| Crystal | Symmetry | Functional | Remark | Formation energy referenced to the Pnma phases of BaCaSn and SrCaSn [meV per atom] |
|---|---|---|---|---|
| monoclinic Ba<sub>3</sub>SrCa<sub>4</sub>Sn<sub>4</sub> | Pm | WC | doubtful: it includes the strain energy of another functional's geometry | 2.136 |